Simulation summary

Task: estimate the r2SCAN+D3(BJ) result for Al2SSe2 (Cc).
Answer: static dielectric constant 8.2

Q: What does vdW-DF2 give for beryllium telluride (BeTe) (P42/mnm) (at 4 GPa)?
A: The mean atomic volume is 23.5 Å³/atom.

Task: estimate the r2SCAN+rVV10 result for CrV3Zr4Ge4 (C2/m).
Answer: density of states within about 0.4 eV of the Fermi energy 0.470 states/eV per atom

Task: estimate the r²SCAN result for CuMgBa2 (R3m) (on the lattice of Ba2MgPd).
Answer: intrinsic resistivity at 300 K 53.4 μΩ·cm